{"compound": "Nb1 Rh5", "space_group": "Cmmm, #65", "system": "biaxially strained by -2.4% in the (001) plane", "method": "PBEsol", "remark": "without LO-TO splitting", "maximum zone-center phonon frequency (no LO-TO splitting) [cm^-1]": 272}
{"compound": "Ba1 Bi1 H1 Mg1", "space_group": "P3m1, #156", "method": "PBEsol", "remark": "without LO-TO splitting", "maximum zone-center phonon frequency (no LO-TO splitting) [cm^-1]": 977}
{"compound": "Lu3ScS8", "space_group": "P1", "method": "r2SCAN", "remark": "without LO-TO splitting", "maximum zone-center phonon frequency (no LO-TO splitting) [cm^-1]": 526}
{"compound": "B2 K1 O6 Ta1", "space_group": "R-3, #148", "method": "SevenNet-l3i5 (machine-learned potential)", "remark": "without LO-TO splitting", "maximum zone-center phonon frequency (no LO-TO splitting) [cm^-1]": 1195}
{"compound": "Hg4CdSe2Te3", "space_group": "Imm2", "method": "r2SCAN", "remark": "without LO-TO splitting", "maximum zone-center phonon frequency (no LO-TO splitting) [cm^-1]": 169}
{"compound": "Al3 Ga3 P2 Sb4", "space_group": "P3m1, #156", "method": "r2SCAN", "remark": "without LO-TO splitting", "maximum zone-center phonon frequency (no LO-TO splitting) [cm^-1]": 419}
{"compound": "Al1 Ti2 W1", "space_group": "P42/mmc, #131", "method": "PBEsol", "remark": "without LO-TO splitting", "maximum zone-center phonon frequency (no LO-TO splitting) [cm^-1]": 324}
{"compound": "K4IBrCl2F4", "space_group": "Amm2", "system": "-4.5% biaxial strain in the (001) plane", "method": "r2SCAN", "remark": "without LO-TO splitting", "maximum zone-center phonon frequency (no LO-TO splitting) [cm^-1]": 373}